Simulation summary

ZrTiCu (space group P4/nmm)
functional: r2SCAN+SOC
average volume per atom: 17.1 Å³ per atom

HfZr₂TiO₈ (space group P4̄2m), (100) in-plane biaxial strain of -1%
functional: optB88-vdW
theoretical band-gap energy: 3.40 eV

Sc3YAl8 (space group P3m1)
functional: DFT-PBEsol
single-crystal elastic constant C33: 160.8 GPa
single-crystal elastic constant C44: 65.47 GPa
isotropic Poisson ratio (VRH): 0.202
longitudinal wave velocity of the polycrystalline aggregate: 7.319 km/s
polycrystalline shear wave velocity: 4.470 km/s
Debye temperature from elastic constants: 557.7 K

MgAgGaSe₃ (space group Cm)
functional: PET-MAD-S 1.6 (machine-learned potential)
average volume per atom: 25.4 Å³ per atom